DFT results

WMo in Imma, (001) surface, 13.3 Å film by MACE-MPA-0 (machine-learned potential) → surface formation energy 3.06 J/m2
LiCoAs in P4/nmm, (001) surface, 18.2 Å film by PET-OMat-S (machine-learned potential) → surface formation energy 0.29 J/m2